DFT results

Formula  Symmetry  Case  Functional  Remark  Result  lab value
In3GaSe3S  P3m1  -  r²SCAN  -  computed width of the largest electronic gap close to EF 0.870 eV; computed energy separation between the highest filled and lowest empty states 0.870 eV  -
InTe  -  sheet  PBEsol  -  ionization energy 5.49 eV  -
hexagonal La2O2S(11-20)  P-3m1  10.2 Å film  PBE0@PBE  -  conduction band minimum below the vacuum level 0.87 eV  -
WCoAl(0001)  P3112  6.4 Å film  PET-MAD-S 1.6 (machine-learned potential)  -  E_surf 1.92 J m⁻²  -
Cd2Zn2SiGeS8  C2/m  -  PBE  -  atomic volume 20.4 Å³ per atom  -
In6Se5S  Cm  nanosheet, 2 layers  r²SCAN+D3(BJ)  -  energy of cleavage 0.26 J m⁻²  -
LaB6  Pm-3m  point defect Nd_La, 1 in 4  PBEsol  doubtful: a missing or small moment may come from starting with too little spin, or none  mean density of states in a window of roughly ±0.4 eV centred on EF 0.699 states/eV per atom  -
Ru2Ni3PtAl6  Cm  -  SCAN  doubtful: it includes the strain energy of another functional's geometry  formation energy per atom -0.92 eV/atom  -
Li3AgBe4P4  I4mm  -  PBE0  -  computed width of the largest electronic gap close to EF 2.240 eV; computed energy separation between the highest filled and lowest empty states 2.240 eV  -
MnP-type CoP(100)  -  7.5 Å film  r²SCAN  -  mean density of states in a window of roughly ±0.2 eV centred on EF 0.528 states/eV per atom  -
Zn6TeSO4  Cm  -  MACE-MPA-0 (machine-learned potential)  -  atomic volume 15.5 Å³ per atom  -
hawleyite (CdS)  -  -  RPBE  -  longitudinal sound speed in the polycrystalline material 4.042 km/s; transverse acoustic velocity vT in polycrystalline form 2.012 km/s; Debye temperature from elastic wave velocities 223.5 K  CdS (P63mc): longitudinal speed of sound = 4.5 km/s (300 K), transverse speed of sound = 1.79 km/s, Debye temperature = 210 K (300 K)
In2AsSb(11-20)  R-3m  4.1 Å film  PBE  -  mean density of states in a window of roughly ±0.2 eV centred on EF 0.337 states/eV per atom  -
Sc2VN3(10-10)  P-3m1  10.5 Å film  PBE  -  E_vac − EF 2.82 eV  -
CaPbTe2  R-3m  -  PBE0@PBE  -  computed minimum direct band gap 2.565 eV  -
Se  P3121  point defect P_Se, under -0.8% of biaxial strain in the (0001) plane, 1 in 27  PET-OMat-S (machine-learned potential)  -  energy of substitution 0.53 eV  -